DFT results

| Compound | Space group | Case | Theory | Remark | Electron effective mass [mₑ] | experiment |
|---|---|---|---|---|---|---|
| wurtzite ZnO | P63mc, No. 186 | (0001) biaxial strain, ε = +1% | PBEsol | - | 0.14 | unstrained ZnO (P63mc): electron mass 0.27 m_e (mean value) |
| AlB2N2P | I-4m2, No. 119 | ε = -3.6% along [100], all other strain components zero | PBEsol | - | 0.31 | - |
| zinc-blende InP | F-43m | -2.25% uniaxial strain along [001] | revPBE | - | 0.03 | unstrained InP (F-43m): electron mass 0.08 m_e (300 K) |
| GaAl2N3 | I-4m2, No. 119 | - | PBEsol | doubtful | 0.38 | - |
| fluorite CdF2 | Fm-3m | - | PBEsol | - | 0.37 | electron mass 0.4 m_e |
| hexagonal CdSe | - | pressure: 1 GPa | LDA | - | 0.05 | CdSe (P63mc) at ambient pressure: electron mass 0.13 m_e (mean value) |
| HfSiC2 | R3m | - | GLLB-SC | doubtful | 0.51 | - |
| rocksalt CaO | Fm-3m, No. 225 | ε = +1.6% along [111], all other strain components zero | GLLB-SC | - | 0.63 | unstrained CaO (phase not stated): electron mass 0.68 m_e (700 to 800 K, polaron, Hall mobility) |
| B4Sb3P | P-43m | - | PBEsol | - | 0.32 | - |
| rocksalt NaBr | - | pressure: 6 GPa | PBEsol | - | 0.29 | - |
| half-Heusler ScNiSb | F-43m | +0.5% biaxial strain in the (111) plane | AM05 | - | 0.86 | - |
| rocksalt CaSe | - | pressure: 2 GPa | PBEsol+D3 | - | 0.34 | - |
| LiInO2 | I41/amd | +2% biaxial strain in the (001) plane | GLLB-SC | - | 0.36 | - |
| cristobalite-like BPO4 | - | (100) biaxial strain, ε = +3% | r2SCAN | - | 0.57 | - |
| AlBP2 | P3m1 | +1% biaxial strain in the (11-20) plane | r2SCAN | - | 0.29 | - |
| rhombohedral perovskite KNbO3 | - | pressure: 2 GPa | optB88-vdW | - | 0.67 | - |
| MgIn2S4 | Fd-3m, No. 227 | - | LDA | - | 0.15 | - |
| rocksalt LiF | - | pressure: 6 GPa | WC | - | 0.91 | - |
| Cd2SSe | P-4m2, No. 115 | (001) biaxial strain, ε = -1.6% | PBE | - | 0.08 | - |
| cubic CdTe | - | (110) biaxial strain, ε = -1% | PBEsol+D3 | - | 0.05 | unstrained CdTe (F-43m): electron mass 0.11 m_e (298 K) |
| Cu4ICl3 | P-43m | - | PBE | - | 0.20 | - |
| zincblende AlAs | - | uniaxial [001] strain of -0.5% | PBE+D3 | doubtful: the result may have an error that comes from the set-up or the analysis | 0.33 | unstrained AlAs (F-43m): electron mass 0.71 m_e (density-of-states, X minimum) |
| α-B6O | - | (0001) biaxial strain, ε = -2% | LAK | - | 0.32 | - |
| wurtzite ZnSe | - | pressure: 0.5 GPa | PBEsol | - | 0.10 | ZnSe (zincblende, F-43m) at ambient pressure: electron mass 0.14 m_e |
| zincblende AlP | F-43m, No. 216 | (001) biaxial strain, ε = +0.5% | PBEsol | doubtful: the result may have an error that comes from the set-up or the analysis | 0.33 | - |
| La2O2Te | I4/mmm, No. 139 | - | PBEsol | doubtful | 0.51 | - |
| KMgH3 | Pm-3m | - | PBE+D3(BJ) | - | 0.36 | - |
| Ga2AlP2As | I-4m2 | - | r2SCAN | doubtful | 0.36 | - |
| MgLi2O2 | P-3m1 | - | LDA | - | 0.54 | - |
| CaZn2P2 | P-3m1, No. 164 | uniaxial [0001] strain of -2% | r2SCAN | - | 0.32 | - |
| Na4IBr3 | Pm-3m, No. 221 | - | TPSS | - | 0.32 | - |
| MgGeO2 | R-3m, No. 166 | in the unit cell of MgGeN2 | PBEsol | - | 0.48 | - |